DFT results

formula, symmetry, case, method, density of states within about 0.2 eV of the Fermi energy [states/eV per atom]
CrMoB8, C2/m, -, PBE, 0.107
dinickel germanide (Ni2Ge), P6_3/mmc, 6 GPa, r2SCAN, 0.566
YLaCo2Si2, P4mm, 2 GPa, PBEsol, 0.777
TaNb3N4, C2/m, at 5 GPa, SCAN, 0.358